Simulation summary

thermal ALD cycle TiCl4 → purge → SiH3Cl → purge for Ti5Si3 on the Si/Ti-terminated (0001) surface of Ti5Si3, doses: 10 Pa for 2 s then 100 Pa for 10 s, with 5 s purges by a mean-field microkinetic model on optB88-vdW//rev-vdW-DF2 (worse than guessing on published processes) (remark: this model missed its lab check; some by-products' volatility is assumed; no growth of Ti5Si3; that may be false, as this functional puts deposition too far uphill) → net areal density of Si atoms added per cycle at 100 °C 0.00 atoms/nm², net areal density of Ti atoms added per cycle at 100 °C 0.00 atoms/nm², net areal density of Si atoms added per cycle at 200 °C 0.19 atoms/nm², net areal density of Ti atoms added per cycle at 200 °C 0.094 atoms/nm²
clean Mo(110) surface, one impact of a neutral 25 eV Xe atom, normal incidence, impact line 0.87 Å from a top Mo atom and 0.84 Å from another Mo atom 2.1 Å below the top, slab at 0 K by r2SCAN molecular dynamics (remark: not checked against measurements; one trajectory, not a mean) → number of broken bonds remaining in the slab 0.00
p(2×2)-O/Ir(111) (0.25 ML, fcc hollow), surface Ir atom (bonded to 9 Ir, and to Cl of the adsorbate; 1.2 Å below the adsorbate-free surface's top heavy atom; one of 2 alike) beside intact adsorbed MoCl5, 0.98 nm⁻² coverage by r2SCAN ΔSCF on r2SCAN+rVV10 geometries (remark: its lab check passed, but had no case like this; may be in another magnetic state; at best metastable, as a reacted form is lower; a bond of the surface opens) → Ir 4f7/2 BE (vs. EF, one-point calibration to experiment) 60.49 eV, Ir 4f7/2 binding energy shift relative to the substrate peak -0.32 eV, Ir 4f7/2 initial-state shift vs. the substrate line -0.36 eV, Ir 4f7/2 XPS shift due to final-state effects, measured from the substrate's own peak 0.04 eV
interstitial fluorine in amorphous InGaZnO4 by HSE06 (remark: a learned potential made the glass; not checked against measurements; a lower hop is often missed; one hop doesn't show how mobile it is) → site-to-site standard deviation of the lowest single-hop migration barrier of F in charge state -1 0.38 eV
Si (#194), hexagonal-diamond structure, in tension along [2-1-10], other stresses relaxed by r2SCAN → true tensile stress σ at ε = 1% 1.79 GPa, true tensile stress σ at ε = 2.5% 4.34 GPa, true tensile stress σ at ε = 5% 8.23 GPa, true tensile stress σ at ε = 7.5% 11.6 GPa, true tensile stress σ at ε = 10% 14.4 GPa, true tensile stress σ at ε = 12.5% 16.7 GPa
thermal ALD of CoSi2 on Si-terminated CoSi2(111) from CoCp(CO)2, then SiH3N(CH3)2, doses: 10 Pa for 2 s then 100 Pa for 10 s, with 5 s purges by a mean-field microkinetic model on r2SCAN+rVV10//rev-vdW-DF2 (worse than guessing on published processes) (remark: this model missed its lab check; growth from the precursor alone may be false; the model has no sink for the precursor's carbon, so any that stays limits growth; no growth of CoSi2; that may be false, as this functional puts deposition too far uphill) → net areal density of Co atoms added per cycle at 100 °C 0.00 atoms/nm², net areal density of Si atoms added per cycle at 100 °C 0.00 atoms/nm²
MgZn7Se8 (F-43m), C on Se's site, an ordered alloy, on the 16e site with 3 Zn + 1 Mg neighbours at a mean 2.47 Å by r2SCAN → Bader charge of the C atom in charge state +2 -1.04 e, Bader charge of the C atom in charge state +1 -1.14 e, Bader charge of the C atom in charge state -1 -1.40 e, Bader charge of the C atom in charge state -2 -1.66 e
amorphous indium-gallium oxide (1:1 In:Ga), O atom (bonded to 1 In and 2 Ga; 2.50 Å from the defect) at an O vacancy holding one H (charge -1; as H on metal; the missing O was bonded to 2 In and 1 Ga; nearest metals Ga at 1.5 Å, In at 1.8 Å, In at 2.3 Å, Ga at 3.0 Å and Ga at 3.3 Å) by HSE06 on r2SCAN geometries (remark: such values missed their lab check; a learned potential made the glass; it may ionize in a larger cell; metals trap two of the electrons, and in HSE06 such forms are almost never as stable as charge +1) → ¹⁷O quadrupole coupling C_Q (eQV_zz/h) 5.52 MHz